Calculated properties

1. Cu2SnBr6 in R-3: r2SCAN's bands fitted to HSE06's (with spin-orbit coupling) electronic band gap used (HSE06 hybrid functional, spin-orbit effects included) 1.65 eV